Task: estimate the r²SCAN on r²SCAN+rVV10 geometries result for a surface Cu atom (bonded to 9 Cu, and to Cl of the adsorbate; level with the adsorbate-free surface's top heavy atom; one of 8 alike) beside reacted CCl4 (split into CCl2 (on Cu) and 2 × Cl (on Cu)) on adsorbate-free Cu(111) (θ = 1.14 nm⁻²) (remark: other products may be lower).
Answer: Bader charge of Cu (ground state) 0.12 e, Bader charge of Cu (with the core hole, counting its charge) 0.62 e and range of the initial-state Cu 2p3/2 shifts over the like atoms (highest less lowest) 0.25 eV